Computed values

- Ca2CuFeO4 (P4/mmm), +1.2% biaxial strain in the (001) plane: PBEsol strain perpendicular to the (001) plane -0.540 %
- Ir4SiPd (P-6m2): PET-OMat-S (machine-learned potential) (remark: without LO-TO splitting) top zone-centre optical mode 264 cm-1
- SnHfO4 (P-4m2): TPSS calculated bandgap 1.83 eV
- AlIn4N5 (C2/m), +1% biaxial strain in the (001) plane: PBE+D3 (remark: doubtful) direction-averaged hole mass mh (harmonic mean) 0.613 m0
- ZnGa4 (Ccce): PET-OMat-S (machine-learned potential) E_form 0.04 eV/atom
- CrMo3N4 (P2/m), +3% biaxial strain in the (001) plane, other dimensions held: revPBE (remark: doubtful) calculated bandgap 0.00 eV
- rutile titanium(IV) oxide (P42/mnm): PBE E_form -3.01 eV/atom; vs expt.: formation enthalpy = -945 kJ/mol (rutile, 298 K)
- Tl2ClI (Amm2), -4.5% uniaxial strain along [100], other dimensions held: MACE-MPA-0 (machine-learned potential) strain energy per atom 6.270 meV atom⁻¹, applied uniaxial stress (σ > 0 for tension) -1.187 GPa